DFT results

monoclinic HgCd2Te3 [Cc] by r2SCAN+rVV10 => elastic tensor component C46 -5.6 GPa
monoclinic MnP3O9 (manganese(III) metaphosphate) [Cc] by r2SCAN+U => elastic tensor component C11 105 GPa, elastic tensor component C12 21.7 GPa, elastic tensor component C13 27.0 GPa, elastic tensor component C22 99.6 GPa, elastic tensor component C23 20.4 GPa, elastic tensor component C33 115 GPa
monoclinic NbO2 (niobium dioxide) [P21/c] by r2SCAN meta-GGA => elastic tensor component C46 -2.9 GPa
monoclinic Sc3Mg2Pd2 [C2/m] by r2SCAN meta-GGA => elastic tensor component C11 99.0 GPa, elastic tensor component C12 56.4 GPa, elastic tensor component C13 53.1 GPa, elastic tensor component C22 89.6 GPa, elastic tensor component C23 44.6 GPa, elastic tensor component C33 111 GPa
hexagonal RuIrB2 [P-6m2] by r2SCAN meta-GGA => elastic tensor component C11 429 GPa, elastic tensor component C12 306 GPa, elastic tensor component C13 178 GPa, elastic tensor component C33 795 GPa, elastic tensor component C44 155 GPa
MgAuGe [F-43m] by r2SCAN meta-GGA => elastic tensor component C11 109 GPa, elastic tensor component C12 70.3 GPa, elastic tensor component C44 34.3 GPa
rhombohedral Mg3N2 (magnesium nitride) [R-3c] by r2SCAN meta-GGA => elastic tensor component C11 254 GPa, elastic tensor component C12 75.6 GPa, elastic tensor component C13 59.0 GPa, elastic tensor component C33 209 GPa, elastic tensor component C44 84.4 GPa, elastic tensor component C14 13.2 GPa
orthorhombic BaMg5Sn2 [Immm] by r2SCAN meta-GGA => elastic tensor component C44 23.4 GPa, elastic tensor component C55 37.1 GPa, elastic tensor component C66 27.7 GPa